DFT results

r2SCAN+SOC run on HfNb4 intermetallic [#12], on the lattice of TiNb4 finished: D(E) averaged from about 0.2 eV below to about 0.2 eV above EF = 1.246 states/eV per atom
GGA-PBEsol run on WTi2Al3 intermetallic [#38], +2.4% uniaxial strain along [001] finished: D(E) averaged from about 0.2 eV below to about 0.2 eV above EF = 0.699 states/eV per atom, energy difference ΔE with respect to the unstrained lattice = 3.397 meV per atom, uniaxial stress (tension positive) = 2.574 GPa
vdW-DF3-opt2 run on zirconium lead phosphide Zr2PbP [#194], -1.5% biaxial strain in the (10-10) plane, other dimensions held (remark: doubtful: the average over energy may be far from the value at the Fermi level itself, and can even change the other way) finished: D(E) averaged from about 0.2 eV below to about 0.2 eV above EF = 0.733 states/eV per atom
GGA-PBEsol run on Sc4PdCu2Ga [R-3m] finished: D(E) averaged from about 0.2 eV below to about 0.2 eV above EF = 0.745 states/eV per atom
MS0 run on ScAgCd2 intermetallic [#225] finished: D(E) averaged from about 0.2 eV below to about 0.2 eV above EF = 0.409 states/eV per atom, Fermi velocity averaged over the Fermi surface = 6.188 10⁵ m/s
r²SCAN run on ScPd6Bi intermetallic [#123] finished: D(E) averaged from about 0.2 eV below to about 0.2 eV above EF = 0.315 states/eV per atom
DFT-LDA run on In2B2N3As [P3m1] finished: D(E) averaged from about 0.2 eV below to about 0.2 eV above EF = 0.200 states/eV per atom
GGA-PBEsol run on TiS (titanium monosulfide) [#187], +0.8% biaxial strain in the (11-20) plane finished: D(E) averaged from about 0.2 eV below to about 0.2 eV above EF = 0.181 states/eV per atom, Fermi velocity averaged over the Fermi surface = 2.144 10⁵ m/s, energy difference ΔE with respect to the unstrained lattice = 1.834 meV per atom, average in-plane stress (tensile positive) = 2.612 GPa
MVS run on lanthanum nickel vanadium oxide La2NiVO6 [#148] finished: D(E) averaged from about 0.2 eV below to about 0.2 eV above EF = 0.540 states/eV per atom, DOS spin polarization near EF = -100 %, highest spin moment of any atom = 1.626 μ_B
LDA (VWN) run on Co2Pt4AuCu intermetallic [#99] finished: D(E) averaged from about 0.2 eV below to about 0.2 eV above EF = 0.919 states/eV per atom, DOS spin polarization near EF = -45.23 %, highest spin moment of any atom = 1.892 μ_B
GGA-PBEsol run on calcium gold arsenide CaAuAs [#187], +2.4% uniaxial strain along [1-100] finished: D(E) averaged from about 0.2 eV below to about 0.2 eV above EF = 0.292 states/eV per atom, Fermi velocity averaged over the Fermi surface = 4.507 10⁵ m/s, energy difference ΔE with respect to the unstrained lattice = 3.493 meV per atom, uniaxial stress (tension positive) = 2.127 GPa
GGA-PBEsol run on Co5Ni [Cmmm], +1.6% uniaxial strain along [100], other dimensions held finished: D(E) averaged from about 0.2 eV below to about 0.2 eV above EF = 1.119 states/eV per atom, DOS spin polarization near EF = -73.39 %, highest spin moment of any atom = 1.698 μ_B, energy difference ΔE with respect to the unstrained lattice = 2.730 meV per atom, uniaxial stress (tension positive) = 4.980 GPa
GGA-PBEsol run on Ir4AgGa3 intermetallic [#123] (remark: doubtful) finished: D(E) averaged from about 0.2 eV below to about 0.2 eV above EF = 0.362 states/eV per atom
r²SCAN run on UPdAl intermetallic [#189] finished: D(E) averaged from about 0.2 eV below to about 0.2 eV above EF = 1.090 states/eV per atom, DOS spin polarization near EF = 45.20 %, highest spin moment of any atom = 2.380 μ_B
r²SCAN run on niobium germanide Nb2Ge [#139] finished: D(E) averaged from about 0.2 eV below to about 0.2 eV above EF = 0.505 states/eV per atom, Fermi velocity averaged over the Fermi surface = 4.725 10⁵ m/s, Voigt–Reuss–Hill shear modulus = 89.46 GPa, Young's modulus E in the Hill approximation = 230.2 GPa, second-order elastic constant C11 = 279.3 GPa, second-order elastic constant C12 = 130.1 GPa
r2SCAN+SOC run on Mg3Zn4Si2 [P-62m] finished: D(E) averaged from about 0.2 eV below to about 0.2 eV above EF = 0.344 states/eV per atom
GGA-PBEsol run on P1 Se1 V1 [#71], +0.75% biaxial strain in the (001) plane finished: D(E) averaged from about 0.2 eV below to about 0.2 eV above EF = 0.801 states/eV per atom, DOS spin polarization near EF = 15.21 %, highest spin moment of any atom = 0.290 μ_B, energy difference ΔE with respect to the unstrained lattice = 1.415 meV per atom, average in-plane stress (tensile positive) = 2.014 GPa
GGA-PBEsol run on As1 Hg1 P1 [#24] finished: D(E) averaged from about 0.2 eV below to about 0.2 eV above EF = 0.108 states/eV per atom
HSE run on Ta5Nb4 intermetallic [#69], -2.25% uniaxial strain along [010] finished: D(E) averaged from about 0.2 eV below to about 0.2 eV above EF = 1.075 states/eV per atom, energy difference ΔE with respect to the unstrained lattice = 5.016 meV per atom, uniaxial stress (tension positive) = -3.618 GPa
HSE12s run on LaAg3Al2 intermetallic [#191] finished: D(E) averaged from about 0.2 eV below to about 0.2 eV above EF = 0.513 states/eV per atom
HSE run on calcium aluminum bromide CaAlBr6 [#225] finished: D(E) averaged from about 0.2 eV below to about 0.2 eV above EF = 0.881 states/eV per atom
MS-PBEl run on Al3 Cu2 Hf1 Ni1 Sc2 [#38], +3.6% biaxial strain in the (001) plane finished: D(E) averaged from about 0.2 eV below to about 0.2 eV above EF = 0.658 states/eV per atom
r²SCAN run on ZrMo7 intermetallic [#123] finished: D(E) averaged from about 0.2 eV below to about 0.2 eV above EF = 0.501 states/eV per atom
r²SCAN run on ScIr2Ga intermetallic [#225] finished: D(E) averaged from about 0.2 eV below to about 0.2 eV above EF = 0.095 states/eV per atom, Voigt–Reuss–Hill shear modulus = 104.0 GPa, Young's modulus E in the Hill approximation = 268.3 GPa, second-order elastic constant C11 = 331.8 GPa, second-order elastic constant C12 = 153.5 GPa, second-order elastic constant C44 = 115.3 GPa
r²SCAN run on RuAl3 intermetallic [#194], +1% biaxial strain in the (11-20) plane finished: D(E) averaged from about 0.2 eV below to about 0.2 eV above EF = 0.241 states/eV per atom, energy difference ΔE with respect to the unstrained lattice = 2.639 meV per atom, average in-plane stress (tensile positive) = 2.800 GPa
r²SCAN run on C1 Si2 Ti2 V2 [#8], at 3 GPa finished: D(E) averaged from about 0.2 eV below to about 0.2 eV above EF = 0.600 states/eV per atom
N12 run on Ir4Mn [R-3m] (remark: not the ground state) finished: D(E) averaged from about 0.2 eV below to about 0.2 eV above EF = 1.095 states/eV per atom, DOS spin polarization near EF = 1.50 %, highest spin moment of any atom = 1.001 μ_B
GGA-PBEsol run on Hf5Fe4Ga [P4/mmm] finished: D(E) averaged from about 0.2 eV below to about 0.2 eV above EF = 0.546 states/eV per atom, highest spin moment of any atom = 0.651 μ_B, magnetocrystalline anisotropy energy (positive for an easy axis) = 0.001 meV per atom, magnetocrystalline anisotropy constant K (K > 0 for an easy axis) = 0.009 MJ/m³, M_orb for the most magnetic atomic species = 0.010 μ_B, Voigt–Reuss–Hill shear modulus = 63.54 GPa
DFT-LDA run on SrCa3Cu4 intermetallic [#156], -2% uniaxial strain along [1-100] finished: D(E) averaged from about 0.2 eV below to about 0.2 eV above EF = 0.533 states/eV per atom
r²SCAN run on D03 triiron aluminide, -3.6% uniaxial strain along [111], other dimensions held finished: D(E) averaged from about 0.2 eV below to about 0.2 eV above EF = 0.799 states/eV per atom, Fermi velocity averaged over the Fermi surface = 3.327 10⁵ m/s, DOS spin polarization near EF = -56.52 %, highest spin moment of any atom = 2.608 μ_B; vs observed: unstrained Fe3Al (Fm-3m): ordered moment = 1.46 μB (for Fe, Fe II site, average)
r²SCAN run on TiAg4Cu5 intermetallic [#156] finished: D(E) averaged from about 0.2 eV below to about 0.2 eV above EF = 0.405 states/eV per atom
HISS run on Nb5W2 [R-3m], on the lattice of V5W2 finished: D(E) averaged from about 0.2 eV below to about 0.2 eV above EF = 0.607 states/eV per atom